Calculated properties

methyl-terminated amorphous SiO2 with residual OH (2.8 Si-CH3 and 1.4 OH per nm²), a model of SiOCH, reaction [C3H8Si]H* + RuO4 → [C3H8Si]ORuO2(OH)* at a full inhibitor layer of (dimethylamino)trimethylsilane (bound by SiMe3(NMe2) + H* → SiC3H9* + C2H7N; 0.7 per nm²), supercell area of 1.45 nm² | optB88-vdW//r²SCAN+rVV10 (remark: not checked against measurements; an unconfirmed saddle; one patch of a glass that a learned potential made; the slab may have a lower form) | transition-state energy relative to the separated reactants: 0.72 eV | surface reaction barrier starting from the adsorbed state: 1.42 eV